First-principles data

formula & case & method & remark & result \\
\hline
H interstitial in amorphous In2O3 & sample-averaged, Fermi level at the conduction band minimum (n-type limit), ½H2 reference & HSE06 (relaxed in HSE06) & a learned potential made the glass; not checked against measurements & formation energy at the most stable site (charge +1) -1.64 eV; formation energy at the most stable site (charge -1, counting only the hydride at -1) 1.06 eV \\
hydrogenated amorphous silicon carbonitride (SiCN:H) with 39% H (modelled as Si36N22C28H54) & reaction Si-CH3 + HBr → Si-Br + CH4 of one molecule with one Si-CH3 bond, at one 1.87 Å bond picked for a low transition state, with the attacked Si bonded to 1 N and 3 C, and the leaving C to 3 H and 1 Si at angles of 111°, 111° and 112° to the bond, with the molecule beside it, before it reacts & r²SCAN+rVV10 & the glass is a bond-switching model & distance from the attacked Si to the leaving C 1.88 Å; distance from the attacked Si to the molecule's Br 4.31 Å; distance from the molecule's Br to the transferred H 1.43 Å; distance from the leaving C to the transferred H 2.64 Å \\
OH-terminated amorphous HfO2 (6.7 OH nm⁻²) & C atom (bonded to H, N and 2 C; one of 2 alike) of intact adsorbed SiH3(NiPr2), surface coverage 0.84 nm⁻² & PBEsol ΔSCF on r²SCAN+rVV10 geometries & not checked against measurements; one small patch, and a learned potential made the glass & core-level C 1s binding-energy shift (relative to C bonded to H, N and 2 C in gaseous SiH3(NiPr2)) -0.94 eV \\
Ce:ZrO2 (monoclinic P21/c, 12.5% cation substitution, dopants clustered on adjacent sites) & Zr28Ce4O64 supercell, zero stress & LDA & not checked against measurements & mean optical permittivity 5.57 \\